Calculated properties

According to MACE-MPA-0 (machine-learned potential), CoAl2(11-20) (No. 164) (film thickness 6.9 Å) has a surface formation energy of 1.57 J/m².
According to LDA+U, LiSbSn2O6 (No. 146) has a volume per atom of 12.2 Å3/atom.
At the PBE level, CoNi2Si6(100) (No. 139) (film thickness 5.7 Å) shows a work function φ of 4.97 eV.
According to PBE+D3(BJ), a neutral Sn vacancy in SnSiO4 (P-421m) (24-atom cell, from the pure elements) (remark: doubtful: it includes the strain energy of another functional's geometry) has an E_f of 9.36 eV.
According to PBE+D3(BJ), K4AgAuP2 (No. 12) has an enthalpy of formation of -0.45 eV atom⁻¹.
At the PBE level, a sulfur-on-nitrogen substitution (SN) in ordered MgSn0.5Si0.5N2 (No. 82) (sublattice concentration 1/20) shows a unit cell dimension a of 4.794 Å, a cell length c of 9.033 Å, an average distance from the dopant site to its nearest neighbor of 2.219 Å and a relative change in volume per atom of 3.851 %.
At the PBE level, ordered Sr0.25Ca0.75 (No. 221) shows an electronic DOS in a window of about ±0.4 eV centered on the Fermi energy of 1.229 states/eV per atom and a mixing energy relative to Sr and Ca in the Fm-3m structure of 12.85 meV atom⁻¹.
At the SCAN level, ordered W0.5Mo0.5O3 (No. 99) shows a computed maximum bandgap in the neighbourhood of the Fermi energy of 0.460 eV and a computed energy gap between occupied and unoccupied states of 0.460 eV.
According to LAK, a neutral In vacancy in InGaSbAs (P3m1) (36-atom cell, from the pure elements) (remark: doubtful: it includes the strain energy of another functional's geometry) has an E_f of 3.52 eV.
At the HSE06@PBE level, Cs2PdC2(11-20) (No. 164) (film thickness 11.5 Å) shows an EA of 1.06 eV.
At the LDA level, a sheet of Janus SnSSe (P3m1) (2 layers) (remark: doubtful) shows an EA of 6.12 eV.
According to PBE, SnSi5(11-20) (No. 156) (H-capped slab of thickness 7.9 Å) (remark: doubtful: it includes the strain energy of another functional's geometry) has a γ (relative to bulk and molecular H2) of 0.069 J/m².